{"formula": "Cu2ZnGeTe2S2", "sg": "C2, #5", "xc": "DFT-r2SCAN", "hole mass 25° off the ab-plane normal [m_e]": 0.70, "mh* (∥ b) [m_e]": 0.82, "m* of holes at 25° from the a-axis [m_e]": 0.95}